Simulation summary

| compound | space group | functional | remark | formation energy referenced to the Pm3̄m phases of NiAl and CuAl [meV atom⁻¹] |
|---|---|---|---|---|
| Al₄Cu₃Ni | Im3̄m | LDA | doubtful: it includes the strain energy of another functional's geometry | -29.07 |